{"formula": "Zr₅TaFe₄", "sg": "P4/mmm, no. 123", "xc": "r2SCAN", "shear modulus of elasticity [GPa]": 49.7, "tensile modulus [GPa]": 131, "Poisson's ratio (μ)": 0.32, "volumetric mass density [g/cm3]": 8.37, "bulk modulus B [GPa]": 123, "elastic anisotropy index Aᵁ": 0.52}
{"formula": "SrAg6Ga4", "sg": "P-6m2", "xc": "r2SCAN", "shear modulus of elasticity [GPa]": 22.6, "tensile modulus [GPa]": 61.7, "Poisson's ratio (μ)": 0.37, "volumetric mass density [g/cm3]": 8.00, "bulk modulus B [GPa]": 77.1, "elastic anisotropy index Aᵁ": 0.35}
{"formula": "Ag₂Ga₂SeS₃", "sg": "C2, no. 5", "xc": "r2SCAN", "shear modulus of elasticity [GPa]": 18.9, "tensile modulus [GPa]": 51.7, "Poisson's ratio (μ)": 0.37, "volumetric mass density [g/cm3]": 4.94, "bulk modulus B [GPa]": 64.5, "elastic anisotropy index Aᵁ": 0.75}
{"formula": "Y₂Nb₃Si₄", "sg": "P4₁2₁2, no. 92", "xc": "r2SCAN", "shear modulus of elasticity [GPa]": 103, "tensile modulus [GPa]": 250, "Poisson's ratio (μ)": 0.22, "volumetric mass density [g/cm3]": 5.82, "bulk modulus B [GPa]": 146, "elastic anisotropy index Aᵁ": 0.05}